We ran r2SCAN meta-GGA on hexagonal TaTiN2 (P-6m2, hexagonal) (remark: doubtful: it includes the strain energy of another functional's geometry) and found that its energy measured from that of the Imm2 ordering with an unlike-pair fraction of 62% is -43.53 meV/atom.